{"compound": "HfO8Zr3", "space_group": "I-42m", "method": "HSE06+BSE", "index of refraction n at a wavelength of 589 nm accounting for electron-hole attraction": 2.298}
{"compound": "O6SbScZn2", "space_group": "R3", "method": "HSE06+BSE", "index of refraction n at a wavelength of 589 nm accounting for electron-hole attraction": 2.059}
{"compound": "zincblende magnesium monosulfide", "method": "HSE06+BSE", "index of refraction n at a wavelength of 589 nm accounting for electron-hole attraction": 2.268, "measured": "MgS (halite structure, Fm-3m): refractive index = 2.27 (at 589 nm)"}
{"compound": "ZrGeO4", "space_group": "I41/amd", "system": "-0.5% biaxial strain in the (001) plane", "method": "HSE06+BSE", "index of refraction n at a wavelength of 589 nm accounting for electron-hole attraction": 2.102}